r²SCAN gives Lu2UO6 (space group P2/c) a net moment of 0.0 μB per atom. r2SCAN+rVV10 gives YAl3Cl12 (space group P3112) a net moment of 0.0 μB per atom. r2SCAN+D4 gives SiTeSe (space group P21/c) a net moment of 0.0 μB per atom. r2SCANh predicts that Ca4AsCl5 (space group Cmmm) has a net moment of 0.0 μB per atom. r2SCAN+rVV10 predicts that CdI2-type GeI2 (space group P-3m1) has a net moment of 0.0 μB per atom. HSE predicts that NdZnSbO (space group P4/nmm) (remark: 4f moments left out) has a net moment of 0.0 μB per atom. r²SCAN predicts that Zn2Sc2O5 (space group R3m) has a net moment of 0.0 μB per atom. r2SCAN+rVV10 gives Zr2Se2S (space group R-3m) a net moment of 0.0 μB per atom. r2SCAN+rVV10 gives SiTe2 (space group C2/c) a net moment of 0.0 μB per atom. r²SCAN predicts that CaLu2O4 (space group Cmcm) has a net moment of 0.0 μB per atom. vdW-DF3-opt2 gives Pr2NCl (space group P63/mmc) (remark: 4f moments left out) a net moment of 0.0 μB per atom. r²SCAN predicts that Ti2NbCo3 (space group Imma) has a net moment of 0.6 μB per atom.